{"formula": "InGaZnO4 quenched into the amorphous state at 270 K ps⁻¹", "case": "O atom (bonded to 3 In and 1 Zn; 3.39 Å from the defect) at interstitial H (charge -1; as a hydroxyl; nearest metals Ga at 2.5 Å, Zn at 2.6 Å, Zn at 2.7 Å, In at 2.7 Å and Zn at 2.8 Å)", "xc": "r²SCAN", "remark": "such values missed their lab check; a learned potential made the glass; it may ionize in a larger cell; metals trap two of the electrons, and in HSE06 such forms are almost never as stable as charge +1; includes a lasting rearrangement of the glass", "¹⁷O NMR quadrupolar coupling parameter C_Q [MHz]": 2.74, "ηQ": 0.38}
{"formula": "gas-phase ligand exchange Ir(acac)(CO)2 + AlH3 → IrH(CO)2 + AlH2(acac)", "case": "acac: acetylacetonate", "xc": "PBE0-D3(BJ)//ωB97X-D3(BJ)", "remark": "not checked against measurements; part of the path wasn't followed, so the barrier may be higher", "singlet TS enthalpy at 298 K with respect to the isolated reactants (step 2 of 2) [kJ mol⁻¹]": -132.8}